DFT results

ZrNbC₂ in R3̄m / PBEsol / DOS within ~0.2 eV of E_F: 0.314 states/eV per atom / avg. Fermi velocity v_F: 6.306 10⁵ m/s
CdSnSb₂ in R3m / PBE / DOS within ~0.2 eV of E_F: 0.239 states/eV per atom / avg. Fermi velocity v_F: 4.323 10⁵ m/s
(001) GeSb surface in Fm3̄m, 8.6 Å thin film / PBE / DOS within ~0.2 eV of E_F: 0.499 states/eV per atom
(112̄0) TiO surface in P6̄m2, 5.6 Å thin film / PBEsol / DOS within ~0.2 eV of E_F: 0.974 states/eV per atom
(100) ScBSe₃ surface in I4̄m2, 7.2 Å thin film / LDA / DOS within ~0.2 eV of E_F: 0.150 states/eV per atom
(001) rock-salt SnAs surface in Fm3̄m, 14.3 Å thin film / PBE (remark: doubtful) / DOS within ~0.2 eV of E_F: 0.396 states/eV per atom
(110) TaVRu₂ surface in P4/mmm, 4.1 Å thin film / rSCAN / DOS within ~0.2 eV of E_F: 1.211 states/eV per atom
FeS in P4/nmm, nanosheet, 2-layer / LDA (remark: doubtful) / DOS within ~0.2 eV of E_F: 0.531 states/eV per atom
(110) TiCrH surface in Amm2, 5.0 Å thin film / PBEsol (remark: doubtful) / DOS within ~0.2 eV of E_F: 0.891 states/eV per atom
Al, (001)-oriented slab, ~10 Å thick, outermost Al replaced by In / LDA / DOS within ~0.2 eV of E_F: 0.399 states/eV per atom
Li, (0001) film, about 10 Å thick / PW91 / DOS within ~0.2 eV of E_F: 0.515 states/eV per atom
(110) D03 TaW₃ surface, 4.5 Å thin film / LDA (remark: doubtful) / DOS within ~0.2 eV of E_F: 0.903 states/eV per atom
YCo₂Ge₂ in I4/mmm / r²SCAN+rVV10 / DOS within ~0.2 eV of E_F: 0.494 states/eV per atom
(100) Fe₂Co₅ surface in C2/m, 4.1 Å thin film / PBE / DOS within ~0.2 eV of E_F: 0.931 states/eV per atom / spin polarization ratio near the Fermi energy: -64.94 % / largest local spin magnetic moment μ_spin: 2.819 μB
(010) Zr₃CN₂ surface in Immm, 9.2 Å thin film / PBE / DOS within ~0.2 eV of E_F: 0.239 states/eV per atom
RuNi, (100)-oriented slab, ~8 Å thick ({111} of the parent cubic lattice), outermost Ni replaced by Rh / revPBE / DOS within ~0.2 eV of E_F: 1.421 states/eV per atom